MnIrBr6 [P-31m] / r2SCAN+U+rVV10 / perceptual lightness L*: 46 / CIELAB a* (+ red, − green): -5 / yellowness (b*): -7 / chroma in the CIE L*a*b* colour space: 9